DFT results

With r2SCAN meta-GGA, we obtain for Mg2CoCr3S8 (#166) a me* (∥ ab) of 0.82 m_e and an electron mass parallel to the c-axis of 0.58 m_e.